## zirconium cobalt germanide (ZrCo6Ge6) (P6/mmm), (10-11) surface, 7.6-Å-thick slab
DFT (PBE) results
mean distance to the nearest neighbour: 2.419 Å
distance between the film's outermost nuclei: 6.459 Å
shortest distance between two atoms: 2.313 Å

## LaNi2Si (R-3m), (11-20) surface, 4.0 Å film
DFT (PBEsol) results
mean distance to the nearest neighbour: 2.407 Å
distance between the film's outermost nuclei: 1.980 Å
shortest distance between two atoms: 2.241 Å

## calcium bromide (CaBr2), (001)-oriented film, approximately 11 Å thick, with Pb on the outermost Ca sites
DFT (PBE) results
mean distance to the nearest neighbour: 2.875 Å
height between the outermost atoms: 8.852 Å
distance from a replaced site to the nearest atom of the rest of the film: 2.872 Å

## (001) B20 RhSn surface, 10.2-Å-thick slab
DFT-LDA results
mean distance to the nearest neighbour: 2.621 Å
distance between the film's outermost nuclei: 8.573 Å
shortest distance between two atoms: 2.580 Å

## InAlN2 (I-42d), (110) surface, 6.6 Å film
DFT (PBEsol) results
mean distance to the nearest neighbour: 1.901 Å
distance between the film's outermost nuclei: 5.313 Å
shortest distance between two atoms: 1.800 Å

## (11-20) AgInGe2O6 surface (R-3), 7.8-Å-thick slab
DFT (PBEsol) results
mean distance to the nearest neighbour: 1.874 Å
distance between the film's outermost nuclei: 7.538 Å
shortest distance between two atoms: 1.723 Å

## nickel silicide (NiSi), (001)-oriented film, approximately 11 Å thick, with Ge on the outermost Si sites
DFT (PBE) results
mean distance to the nearest neighbour: 2.294 Å
height between the outermost atoms: 10.51 Å
distance from a replaced site to the nearest atom of the rest of the film: 2.395 Å

## platinum palladium silicide (PtPdSi2) (Pmc21), (010) surface, 18.3-Å-thick slab
DFT (PBE) results
mean distance to the nearest neighbour: 2.425 Å
distance between the film's outermost nuclei: 17.00 Å
shortest distance between two atoms: 2.382 Å